## a-InGaZnO₄ (cooling rate 3 K/ps), O atom (bonded to 1 Ga and 3 Zn; 3.62 Å from the defect) at an O vacancy (charge 0; the missing O was bonded to 3 In and 1 Zn; nearest metals Zn at 1.7 Å, In at 1.8 Å, In at 2.6 Å, In at 3.1 Å and In at 3.3 Å)
r²SCAN results
remark: not checked against measurements; a learned potential made the glass; with the core hole its sign may differ
O 1s binding energy shift without final-state effects, relative to the O average in the defect-free film: -0.24 eV
change in the atom's initial-state O 1s binding energy on introducing the defect: 0.04 eV

## amorphous InGaZnO_x (In/Ga/Zn molar ratio 4/2/3), O atom (bonded to 1 In, 2 Ga and 1 Zn; 3.43 Å from the defect) at interstitial H (charge -1; as H on metal; nearest metals Zn at 1.7 Å, Zn at 1.8 Å, In at 2.4 Å, In at 3.2 Å and Ga at 3.2 Å)
r²SCAN results
remark: not checked against measurements; a learned potential made the glass; usually not the lowest form at this charge; includes a lasting rearrangement of the glass; without the cell's charged background, about 0.2 eV higher per unit of positive charge; with the core hole its sign may differ
O 1s binding energy shift without final-state effects, relative to the O average in the defect-free film: 1.06 eV
change in the atom's initial-state O 1s binding energy on introducing the defect: 0.00 eV

## amorphous InGaZnO_x (In/Ga/Zn molar ratio 5/1/6), O atom (bonded to 1 In and 3 Zn; 3.32 Å from the defect) at an O vacancy (charge 0; the missing O was bonded to 1 In, 1 Ga and 1 Zn; nearest metals Ga at 1.5 Å, Zn at 1.7 Å, In at 2.4 Å, Zn at 3.2 Å and In at 3.7 Å)
r²SCAN results
remark: not checked against measurements; a learned potential made the glass; with the core hole its sign may differ
O 1s binding energy shift without final-state effects, relative to the O average in the defect-free film: -0.07 eV
change in the atom's initial-state O 1s binding energy on introducing the defect: -0.15 eV

## amorphous In-Ga-Zn oxide (In:Ga:Zn = 3:1:1), O atom (bonded to 1 In, 1 Ga and 1 Zn; to 1 In and 2 Ga without the defect; 2.32 Å from the defect) at an O vacancy (charge +2; the missing O was bonded to 2 In, 1 Ga and 1 Zn; nearest metals Zn at 2.1 Å, In at 2.5 Å, In at 2.5 Å, Ga at 2.7 Å and In at 3.5 Å)
r²SCAN results
remark: not checked against measurements; a learned potential made the glass; includes a lasting rearrangement of the glass; without the cell's charged background, about 0.2 eV higher per unit of positive charge; with the core hole its sign may differ
O 1s binding energy shift without final-state effects, relative to the O average in the defect-free film: -0.45 eV
change in the atom's initial-state O 1s binding energy on introducing the defect: -0.63 eV

## amorphous InGaZnO_x (In/Ga/Zn molar ratio 2/1/1), O atom (bonded to 2 In and 2 Zn; 2.86 Å from the defect) at an O vacancy holding two H (charge +2; as one H on metal and a hydroxyl; the missing O was bonded to 1 In, 1 Ga and 2 Zn; nearest metals In at 1.8 Å, Zn at 2.0 Å, Zn at 2.2 Å, Ga at 2.4 Å and Zn at 3.6 Å)
r²SCAN results
remark: not checked against measurements; a learned potential made the glass; without the cell's charged background, about 0.2 eV higher per unit of positive charge; with the core hole its sign may differ
O 1s binding energy shift without final-state effects, relative to the O average in the defect-free film: -0.15 eV
change in the atom's initial-state O 1s binding energy on introducing the defect: 0.04 eV

## amorphous In-Zn oxide (In:Zn = 1:1), O atom (bonded to 3 In and 1 Zn; 2.83 Å from the defect) at an O vacancy holding one H (charge +1; as H on metal; the missing O was bonded to 4 In; nearest metals In at 2.1 Å, In at 2.1 Å, In at 2.4 Å, In at 2.5 Å and In at 3.6 Å)
r²SCAN results
remark: not checked against measurements; a learned potential made the glass; without the cell's charged background, about 0.2 eV higher per unit of positive charge; with the core hole its sign may differ
O 1s binding energy shift without final-state effects, relative to the O average in the defect-free film: 0.02 eV
change in the atom's initial-state O 1s binding energy on introducing the defect: 0.29 eV

## amorphous In2O3, O atom (bonded to 3 In; 2.70 Å from the defect) at interstitial H (charge -1; as H on metal; nearest metals In at 1.8 Å, In at 2.2 Å, In at 2.8 Å, In at 3.4 Å and In at 3.5 Å)
r²SCAN results
remark: not checked against measurements; a learned potential made the glass; usually not the lowest form at this charge; without the cell's charged background, about 0.2 eV higher per unit of positive charge; with the core hole its sign may differ
O 1s binding energy shift without final-state effects, relative to the O average in the defect-free film: -0.07 eV
change in the atom's initial-state O 1s binding energy on introducing the defect: -0.07 eV

## amorphous In-Ga-Zn oxide (In:Ga:Zn = 1:3:2), O atom (neighbours Ga at 1.85 Å (which has 4 O), Ga at 1.88 Å (4 O), In at 2.12 Å (5 O); 2.57 Å from the defect) at an O vacancy (charge 0; the missing O was bonded to 1 In, 1 Ga and 1 Zn; nearest metals Zn at 1.5 Å, Ga at 1.6 Å, In at 2.5 Å, Ga at 3.1 Å and Ga at 3.1 Å)
r²SCAN results
remark: not checked against measurements; a learned potential made the glass; with the core hole its sign may differ
O 1s binding energy shift without final-state effects, relative to the O average in the defect-free film: 0.65 eV
change in the atom's initial-state O 1s binding energy on introducing the defect: 0.38 eV